Calculated properties

crystal & symmetry & case & method & D(E) averaged from about 0.4 eV below to about 0.4 eV above E$_{F}$ [states/eV per atom] \\
\hline
cubic ScZr$_{3}$N$_{4}$ & Pm$\bar{3}$m & - & N12 & 0.305 \\
Ti3AgCu4 & Pmm2 & neutral Cu vacancy (next to 4 Ag, 6 Cu and 2 Ti), 32-atom cell & r2SCAN meta-GGA & 0.788 \\